Simulation summary

formula	case	functional	remark	adsorption energy for molecular (undissociated) adsorption, negative if favorable [eV]
a-HfO2 (6.7 OH/nm²)	tricarbonyl(trimethylenemethane)ruthenium adsorbed on a full inhibitor layer of ethanol (bound by EtOH + OH* → C2H5O* + H2O; 5.9 per nm²), 1.19 nm² cell	ωB97M-V//r2SCAN+rVV10	not checked against measurements; one patch of a glass that a learned potential made	-0.65